DFT results

As substituting for S (site 2 of 5) in Hf4S5Se2Te in Cm (1 in 20) was studied in r2SCAN+rVV10, where its density of electronic states g(E) within roughly 0.4 eV on either side of the Fermi level equals 0.086 states/eV per atom.